monoclinic Sn3Mo2Zr4C3 in No. 15 was studied in r2SCAN meta-GGA, where its mean Bader charge on zirconium atoms equals 1.61 e, its mean Bader charge on molybdenum atoms equals 0.77 e, its mean Bader charge on tin atoms equals -0.77 e and its mean Bader charge on carbon atoms equals -1.89 e.